Calculated properties

crystal, space group, system, theory, calculated widest band gap in the vicinity of the Fermi level [eV], calculated gap between the highest occupied and lowest unoccupied levels [eV]
In4Al2P5Sb, P1, "neutral Al-on-In antisite (site 4 of 4), 48-atom cell", HSE06, 1.313, 1.313